Within PBEsol+SOC, CoCuPt8 (space group Cmmm) is found to have a N(E) within ~0.2 eV of E_F of 1.499 states/eV per atom, a maximum local spin moment of 1.874 μB and a magnitude of the largest atomic orbital magnetic moment of 0.084 μB.
Sn2Cu (space group Fm-3m, #225) was studied in rMS-RPBEl (remark: doubtful), where its N(E) within ~0.2 eV of E_F equals 0.486 states/eV per atom and its mean carrier speed at the Fermi energy equals 10.89 10⁵ m/s.
ZrLaBa2O6 (space group C2/m, #12) (-0.8% uniaxial strain along [010]) was studied in DFT-HSE06, where its N(E) within ~0.2 eV of E_F equals 0.831 states/eV per atom, its energy relative to the unstrained structure equals 0.404 meV atom⁻¹ and its uniaxial stress (tension positive) equals -1.062 GPa.
Hf3MgN4 (space group Pm-3m, #221) (+2.4% shear strain between [001] and [110]) was studied in DFT-PBEsol, where its N(E) within ~0.2 eV of E_F equals 0.150 states/eV per atom, its energy relative to the unstrained structure equals 3.355 meV atom⁻¹ and its shear stress equals 4.060 GPa.
Ni3N (space group P-6m2) was studied in DFT (LDA), where its N(E) within ~0.2 eV of E_F equals 0.913 states/eV per atom, its mean carrier speed at the Fermi energy equals 2.032 10⁵ m/s, its spin polarization around the Fermi energy equals -32.59 % and its maximum local spin moment equals 0.435 μB.
Pt2HfSi2 (space group I4/mmm, #139) (on the lattice of HfNi2Si2) was studied in TM, where its N(E) within ~0.2 eV of E_F equals 0.438 states/eV per atom.
Within TM, LaPdSn (space group P-62m) (+4.5% uniaxial strain along [11-20], other dimensions held) is found to have a N(E) within ~0.2 eV of E_F of 0.316 states/eV per atom.
Within DFT-PBEsol, Sn3Tl7 (space group C2/m, #12) is found to have a N(E) within ~0.2 eV of E_F of 0.421 states/eV per atom.
Sc3YC2S2 (space group P3m1, #156) was studied in DFT-PBEsol, where its N(E) within ~0.2 eV of E_F equals 0.075 states/eV per atom, its G_VRH equals 89.64 GPa, its aggregate Young's modulus Y (VRH) equals 217.9 GPa, its second-order elastic constant C11 equals 239.9 GPa, its second-order elastic constant C12 equals 72.17 GPa and its second-order elastic constant C13 equals 64.37 GPa.
Within DFT-HSE06, Pd2LaCaAs2 (space group P-3m1, #164) is found to have a N(E) within ~0.2 eV of E_F of 0.208 states/eV per atom.
Within DFT-HSE06, NbAs (space group R3m, #160) is found to have a N(E) within ~0.2 eV of E_F of 0.397 states/eV per atom and a mean carrier speed at the Fermi energy of 3.898 10⁵ m/s.
InPtRhTi (space group I-4m2, #119) was studied in vdW-DF3-opt2, where its N(E) within ~0.2 eV of E_F equals 0.565 states/eV per atom and its mean carrier speed at the Fermi energy equals 2.195 10⁵ m/s.
ScSbTe (space group P4/nmm, #129) was studied in vdW-DF-cx, where its N(E) within ~0.2 eV of E_F equals 0.463 states/eV per atom.
ZnPtSrBa (space group R3m, #160) was studied in HSE12+SOC, where its N(E) within ~0.2 eV of E_F equals 0.477 states/eV per atom.
NiMoHfSi2 (space group I-4m2, #119) (on the lattice of HfCoNiSi2) was studied in LDA (VWN), where its N(E) within ~0.2 eV of E_F equals 0.712 states/eV per atom.
Ti2Si (space group I4/mcm, #140) was studied in DFT (LDA), where its N(E) within ~0.2 eV of E_F equals 0.518 states/eV per atom and its energy relative to the P-62m phase equals 4.19 meV atom⁻¹.